Computed values

Ti4AuZn (space group C2/m, #12); PBEsol; mean distance from Ti to its 12 nearest neighbours: 2.853 Å